- Ga1 Li1 O8 W2 (P2/c, no. 13): r2SCAN static ε_r 16.9
- gamma-WO₃, W 4f7/2 XPS peak: HSE06 core-level binding energy referenced to the VBM 32.50 eV